* Si-Sn bond breaking by H2O in the water-solvated Si(OH)₃-SnH₃ cluster model of SiGeSn, 3 additional explicit water molecules, pure water, associative mechanism: PBE0-D3(BJ)/SMD//B3LYP-D4 (remark: this method missed its lab check; the change with temperature is unreliable) log₁₀(k_TST/s⁻¹) per bond (pure H₂O, 80 °C) 2.7, log₁₀(k_TST/s⁻¹) per bond (pure H₂O, 160 °C) 3.0
* methylated a-SiO₂ representing SiOCH, with surface densities of 2.8 nm⁻² for Si-CH₃ and 1.4 nm⁻² for OH, reaction O-H* + Ru(dmpd)2 → O-Ru(dmpd)* + Hdmpd (Ru(dmpd)2 = bis(2,4-dimethylpentadienyl)ruthenium) at a full inhibitor layer of bis(dimethylamino)dimethylsilane (bound by SiMe2(NMe2)2 + H* → SiC4H12N* + C2H7N; 0.7 per nm²), in-plane cell area 1.45 nm², pressure of the gas 10 Pa: transition-state theory on HSE06-D3(BJ)//r2SCAN+rVV10 (remark: not checked against measurements; a higher saddle may lie on the way; from a constrained structure, not a true saddle; one patch of a glass that a learned potential made; the slab may have a lower form; the true top may be higher; with estimated vibrations) Arrhenius parameter Ea for the rate constant from the adsorbed state at 250 °C 2.98 eV, log10(k/s⁻¹) from the adsorbed state at 250 °C -14.3, log10 of the rate constant of the reverse reaction in s⁻¹ at 250 °C 11.7, log10 of the reaction probability per impingement at T = 250 °C -26.5
* a shorted capacitor of wurtzite Al0.67Sc0.33N (0001) between Rh(111) electrodes, 8 cation planes thick, ordered alloy with zigzag chains of the rarer cation, fcc Rh strained to fit the film, abrupt single-domain model: TASK on r2SCAN+rVV10 geometries (remark: the same calculation in r2SCAN+rVV10 missed its lab check; includes any change in the interface's bonding) change in the interfacial barrier EC − EF on ferroelectric switching (P away from minus toward the electrode) -0.07 eV
* amorphous Al₂O₃ with 7.2 OH per 100 Å² of surface, reaction O-H* + Ru(chd)(CO)3 → O-Ru(CO)3(chd·H)* (Ru(chd)(CO)3 = tricarbonyl(1,3-cyclohexadiene)ruthenium), in-plane cell area 1.11 nm², pressure of the gas 10 Pa: transition-state theory on rev-vdW-DF2//r2SCAN+rVV10 (remark: this method missed its lab check on sticking probabilities; a lower path may exist; one patch of a glass that a learned potential made; the slab has a lower form; with estimated vibrations) log10(k/s⁻¹) from the adsorbed state at 250 °C -4.6
* SiCl₃_ad on the Si termination of tetragonal MoSi₂(112) already bearing N adatoms at an areal density of 7.3 nm⁻², in-plane cell area 1.24 nm²: r2SCAN+rVV10//rev-vdW-DF2 (remark: the same calculation in rev-vdW-DF2 missed its lab check on clean surfaces; the surface itself rearranges; the layer rearranges into a lower form than its reference; an adsorbed state may be short-lived; may include a further rebuilding of the surface) ΔE_ads relative to the clean surface (positive = weaker adsorption) 0.54 eV
* diamond-cubic germanium (space group Fd-3m), Sn_Ge–B_Ge, at the measured lattice, charge -1, C3v symmetry, local vibrational mode: the 2nd highest of 2, mainly a stretch of Sn-B: RPBE ω_harm (64-site cell, 1 k-point) 512 cm^-1
* elementary step Al(N(CH₃)₂)2* + RhCl(CO)₂* → Al(N(CH₃)₂)2Cl* + Rh(CO)₂* on RhAl(110) with mixed Al/Rh termination: rev-vdW-DF2 dTS(Rh-Cl), breaking bond 2.39 angstrom, length of the forming Al-Cl bond in the transition state 4.00 angstrom, modulus of the imaginary harmonic frequency of the transition structure on a rigid slab 20 cm^-1, net QTAIM charge on the adsorbate in the transition state -0.99 e, ZPE correction to the forward barrier -0.02 eV
* rhodium (space group Fm-3m), substrate-free layer, 0.76 nm thick, parallel to the (100) plane, 4-atomic-layer slab, ordered F adsorption on the top side at a coverage of 6.9 × 10¹⁴ atoms/cm², conduction along [011] at 300 K: r2SCAN (remark: not checked against measurements; magnetic here, unlike the bulk, perhaps spuriously; functionals differ widely on its moments) ballistic conductance per unit width 12.8 G₀/nm, Sharvin conductance per unit area 1.31 ×10¹⁵ S/m², ratio of ballistic conductance per cross-sectional area to that of the bulk 0.565, σ/σ_bulk (same constant τ) 0.361, majority-spin fraction of the ballistic conductance 44 %, fraction of the adsorbate-free film's ballistic conductance along the same lattice direction 0.754
* reaction 4 AlH3(N(CH3)3)(g) + NiCp(NO)(g) → NiAl3(s) + AlCp(g) + 4 N(CH3)3(g) + 7/2 H2(g) + NH3(g) + H2O(g): RPBE//rev-vdW-DF2 (remark: this method missed its lab check, putting depositions too far uphill) electronic energy of reaction -4.78 eV, ΔG_rxn (200 °C, each gas at 1 bar) -7.86 eV, ΔG_rxn (300 °C, each gas at 1 bar) -8.54 eV, ΔG_rxn (400 °C, each gas at 1 bar) -9.22 eV
* disilicon dinitride oxide (space group Cmc2₁), Cu_Si defect, charge +1, spin 2, about C1 symmetry, nucleus: N with 2 Si at 1.74 to 1.75 Å and 1 Cu at 1.97 Å, 1.97 Å from the atom with the most spin: r2SCAN on HSE06 geometries e²Qq/h (¹⁴N) 3.67 MHz, spin density integrated over the atom's Voronoi cell 0.839 electrons
* Ru(0001) (clean surface), surface Ru atom (bonded to 9 Ru, and to F of the adsorbate; level with the adsorbate-free surface's top heavy atom; one of 2 alike) beside intact adsorbed SF4, coverage 0.99 × 10¹⁴ cm⁻²: PBEsol ΔSCF on r2SCAN+rVV10 geometries (remark: its lab check passed, but had no case like this; at best metastable, as a reacted form is lower) ruthenium 3d5/2 electron binding energy below the Fermi level after calibration against a single experimental peak 279.83 eV, Ru 3d5/2 BE shift from the substrate signal -0.17 eV
* pristine Cu₂O(111), ordered monolayer of the amine C10H6F17N (R-NH2 → RNH2*, R = 1H,1H,2H,2H-perfluorodecyl), Γ = 2.15 molecules nm⁻², 2/cell: rev-vdW-DF2 (remark: a non-stoichiometric surface may be more stable; includes a rearrangement of the surface) number of gauche defects in the tails 0 per cell, average number of bonds anchoring the adsorbate to the surface 1 per molecule, mean bond length between adsorbate N and surface Cu 1.94 angstrom